Formula  Symmetry  Case  Theory  Remark  Volume [Å³/atom]
arsenopyrite-type IrN<sub>2</sub>  -  -0.75% (100) biaxial strain  PET-MAD-S 1.6 (machine-learned potential)  -  9.1
MoTiY<sub>2</sub>CSi<sub>2</sub>  P1  -  r2SCAN meta-GGA  -  17.9
C<sub>4</sub>Cl<sub>3</sub>CoO<sub>4</sub>Ge  R3  pressure: 1 GPa  SevenNet-l3i5+D3(BJ) (machine-learned potential)  -  17.4
CrO  P-62m  -  DFT-LDA  not the ground state; doubtful  9.3